First-principles data

When tetragonal SrMgLaIn [No. 99] is calculated with optB88-vdW, the density of electronic states g(E) within roughly 0.2 eV on either side of the Fermi level is 0.841 states/eV per atom and the ⟨vF⟩ is 2.826 10⁵ m/s.

We ran DFT (PBEsol) on tetragonal Ta3Be2 [No. 127] (on the lattice of Ta3B2) and found that its density of electronic states g(E) within roughly 0.2 eV on either side of the Fermi level is 0.795 states/eV per atom.

When orthorhombic ZrRuAl2 [No. 63] is calculated with LDA (VWN), the density of electronic states g(E) within roughly 0.2 eV on either side of the Fermi level is 0.887 states/eV per atom.

When tetragonal Hf5Pt3 [No. 115] (+1% uniaxial strain along [001]) is calculated with DFT (PBEsol), the density of electronic states g(E) within roughly 0.2 eV on either side of the Fermi level is 0.708 states/eV per atom, the strain-induced change in total energy is 1.819 meV per atom and the σ_uniaxial (tensile > 0) is 2.961 GPa.

We ran WC on Ni5As [Cmmm] and found that its density of electronic states g(E) within roughly 0.2 eV on either side of the Fermi level is 1.353 states/eV per atom and its max. atomic spin moment ms is 0.001 μB.

We ran HSE06 hybrid DFT on MnNi2 [Fd-3m] (remark: not the ground state) and found that its density of electronic states g(E) within roughly 0.2 eV on either side of the Fermi level is 0.521 states/eV per atom, its spin polarization around the Fermi energy is -57.14 %, its elastic modulus C11 is 126.7 GPa, its elastic modulus C12 is -20.88 GPa, its elastic modulus C44 is -11.94 GPa and its max. atomic spin moment ms is 4.327 μB.

We ran optPBE-vdW on TiRu2IrAl2 [Cmmm] and found that its density of electronic states g(E) within roughly 0.2 eV on either side of the Fermi level is 0.399 states/eV per atom, its shear modulus (VRH average) is 110.0 GPa, its isotropic Young's modulus in the Voigt–Reuss–Hill (VRH) scheme is 281.3 GPa, its VRH Poisson's ratio is 0.279, its aggregate compressional wave velocity VP is 6.067 km s⁻¹ and its vt (polycrystal) is 3.357 km s⁻¹.

We ran r²SCAN+D3(BJ)-ATM on LuGa2Ge2 [I4/mmm] and found that its density of electronic states g(E) within roughly 0.2 eV on either side of the Fermi level is 0.354 states/eV per atom.